First-principles data

crystal & space group & case & measured & method & remark & result \\
\hline
Ag$_{2}$HgSiS$_{4}$ & Pmn2$_{1}$, No. 31 & - & - & HSE06 hybrid DFT & - & computed E$_{g}$ 1.70 eV \\
L10 NiPd & P4/mmm, No. 123 & - & - & r2SCAN meta-GGA & without LO-TO splitting & top zone-centre optical mode 243 cm⁻¹ \\
GaAl3N4 & Amm2 & - & - & r2SCAN meta-GGA & without LO-TO splitting & top zone-centre optical mode 738 cm⁻¹ \\
Pd$_{2}$ZnAl & P4/mmm, No. 123 & - & - & r2SCAN meta-GGA & - & calculated density 9.011 g/cm³; mean distance to the closest neighbouring atom 2.621 Å; unit cell dimension a 3.024 Å; c lattice constant 6.152 Å; mean Zn-site bond distance (CN = 12) 2.781 Å \\
cubic CeO$_{2}$ & - & +4.5% shear strain between [001] and [110] & unstrained CeO2 (fluorite, Fm-3m): refractive index 2.2 (infrared) & HSE06+BSE & doubtful & binding energy of the first direct exciton 0.435 eV; spectral position of the lowest-energy bright exciton 3.174 eV; refractive index at λ = 589 nm from the Bethe–Salpeter equation 2.721 \\
CaCdGe & P4/nmm, No. 129 & on the lattice of CaMgGe & - & r2SCAN meta-GGA & without LO-TO splitting & top zone-centre optical mode 190 cm⁻¹ \\
SrCu$_{2}$O$_{4}$ & Pmna, No. 53 & on the lattice of CaCu2O4 & - & r2SCAN meta-GGA & - & mean distance to the closest neighbouring atom 1.892 Å; mean Sr-site bond distance (CN = 8) 2.459 Å \\
K2SbO3F & I4mm & - & - & HSE06 hybrid DFT & - & E$_{f}$ -1.86 eV atom⁻¹ \\